Ca2IrPtN2 in Pmmm | DFT (PBEsol) | lowest optical phonon at the zone centre (negative if imaginary) 62.22 cm⁻¹
Al2 Ga2 In3 P7 in #119, at the lattice parameters of In₃Ga₂Al₂As₇ | HSE06 hybrid DFT | computed band gap 1.47 eV